Simulation summary

Task: estimate the r2SCAN on r2SCAN+rVV10 geometries result for a surface W atom (bonded to H and 10 W, and to Si of the adsorbate; level with the adsorbate-free surface's top heavy atom) beside reacted SiHMe3 (split into C3H9Si (on W) and H (on W)) on clean W(110) (θ = 0.88 nm⁻²) (remark: other products may be lower).
Answer: net Bader charge of the tungsten atom in the ground state 0.19 e and Bader atomic charge q(W) in the core-hole final state, hole charge counted -0.44 e